## Pt5Se9Te (space group P1), Fe substituting for Pt (site 5 of 5), 1 in 10
PBEsol+DMFT results
maximum long-time d-shell magnetic moment in the paramagnetic phase: 1.069 Bohr magnetons
largest unscreened (instantaneous) d-shell local moment: 1.829 Bohr magnetons

## NiCo(112̄0) slab (space group P6̄m2, hexagonal), slab thickness = 7.4 Å
PBEsol+DMFT results
maximum long-time d-shell magnetic moment in the paramagnetic phase: 1.686 Bohr magnetons
largest unscreened (instantaneous) d-shell local moment: 1.899 Bohr magnetons

## Mn₆YGe₆(101̄1) slab (space group P6/mmm, hexagonal), slab thickness = 3.9 Å
PBEsol+DMFT results
maximum long-time d-shell magnetic moment in the paramagnetic phase: 3.717 Bohr magnetons
largest unscreened (instantaneous) d-shell local moment: 3.836 Bohr magnetons

## Pt₇Co₂ (space group Fmmm, orthorhombic), Ir atom occupying a Co lattice site (Ir_Co), 1 out of 6
PBEsol+DMFT results
maximum long-time d-shell magnetic moment in the paramagnetic phase: 1.764 Bohr magnetons
largest unscreened (instantaneous) d-shell local moment: 1.990 Bohr magnetons

## CoZrHfAs, slab cut parallel to the (100) plane, thickness ≈ 10 Å, indices referred to the ordered cell, P substituted for the outermost As
PBEsol+DMFT results
maximum long-time d-shell magnetic moment in the paramagnetic phase: 0.111 Bohr magnetons
largest unscreened (instantaneous) d-shell local moment: 1.435 Bohr magnetons
quasiparticle mass enhancement factor m*/mb: 1.074

## MoP (space group P3m1, trigonal), F atom occupying a P lattice site (F_P), 1 out of 18
PBEsol+DMFT results
maximum long-time d-shell magnetic moment in the paramagnetic phase: 0.147 Bohr magnetons
largest unscreened (instantaneous) d-shell local moment: 1.752 Bohr magnetons

## Co₅Fe₂Ge (space group Pbam, orthorhombic)
PBEsol+DMFT results
maximum long-time d-shell magnetic moment in the paramagnetic phase: 2.441 Bohr magnetons
largest unscreened (instantaneous) d-shell local moment: 2.695 Bohr magnetons

## Co2FeAl (space group Fm-3m), W substituting for Al, 1 in 8
PBEsol+DMFT results
maximum long-time d-shell magnetic moment in the paramagnetic phase: 2.568 Bohr magnetons
largest unscreened (instantaneous) d-shell local moment: 2.769 Bohr magnetons

## Fe2RhAu (space group P4/mmm)
PBEsol+DMFT results
maximum long-time d-shell magnetic moment in the paramagnetic phase: 2.678 Bohr magnetons
largest unscreened (instantaneous) d-shell local moment: 2.863 Bohr magnetons

## ordered Mn₂Ga₀.₅Al₀.₅, slab cut parallel to the (100) plane, film thickness ca. 8 Å, Miller indices {110} referred to the underlying tetragonal lattice
PBEsol+DMFT results
maximum long-time d-shell magnetic moment in the paramagnetic phase: 0.827 Bohr magnetons
largest unscreened (instantaneous) d-shell local moment: 2.248 Bohr magnetons
quasiparticle mass enhancement factor m*/mb: 1.802

## Ti₃CrC₂N₂ (space group P4mm, tetragonal), neutral N vacancy (V_N) (next to 4 Cr and 2 Ti), calculated in a cell of 32 atoms
PBEsol+DMFT results
maximum long-time d-shell magnetic moment in the paramagnetic phase: 2.635 Bohr magnetons
largest unscreened (instantaneous) d-shell local moment: 3.021 Bohr magnetons

## Rh₂TaHf₃ (space group P4/mmm, tetragonal)
PBEsol+DMFT results
maximum long-time d-shell magnetic moment in the paramagnetic phase: 0.000 Bohr magnetons
largest unscreened (instantaneous) d-shell local moment: 1.229 Bohr magnetons
quasiparticle mass enhancement factor m*/mb: 1.025

## ZnCoMn₂, slab cut parallel to the (110) plane, approx. thickness 8 Å, Ge instead of the outermost Zn
PBEsol+DMFT results
maximum long-time d-shell magnetic moment in the paramagnetic phase: 3.322 Bohr magnetons
largest unscreened (instantaneous) d-shell local moment: 3.531 Bohr magnetons

## NiNb₂As(010) slab (space group P2₁/m, monoclinic), slab thickness = 3.6 Å
PBEsol+DMFT results
maximum long-time d-shell magnetic moment in the paramagnetic phase: 0.199 Bohr magnetons
largest unscreened (instantaneous) d-shell local moment: 1.781 Bohr magnetons
quasiparticle mass enhancement factor m*/mb: 1.218

## Co (space group Fm3̄m, cubic)
PBEsol+DMFT results
maximum long-time d-shell magnetic moment in the paramagnetic phase: 0.601 Bohr magnetons
largest unscreened (instantaneous) d-shell local moment: 1.575 Bohr magnetons
quasiparticle mass enhancement factor m*/mb: 1.967

## MoCrCN (space group P3̄m1, trigonal)
PBEsol+DMFT results
maximum long-time d-shell magnetic moment in the paramagnetic phase: 0.123 Bohr magnetons
largest unscreened (instantaneous) d-shell local moment: 1.875 Bohr magnetons
quasiparticle mass enhancement factor m*/mb: 1.165